Task: estimate the LAK result for LaRu2Si2 (space group I4/mmm) (remark: doubtful: it includes the strain energy of another functional's geometry).
Answer: formation energy -0.91 eV per atom

Q: What does DFT-PBE give for RuSe2 (space group Pnnm) (remark: doubtful: it includes the strain energy of another functional's geometry)?
A: The formation energy is -0.40 eV per atom.
As measured, RuSe2 (Pa-3) has a formation enthalpy of -175.3 kJ/mol (298 K).

Task: estimate the DFT (LDA) result for Pd2BC2 (space group I4/mmm).
Answer: formation energy 0.84 eV per atom

Q: What does DFT (LDA) give for C2TiV (space group P4/mmm) (remark: doubtful: it includes the strain energy of another functional's geometry)?
A: The formation energy is -0.77 eV per atom.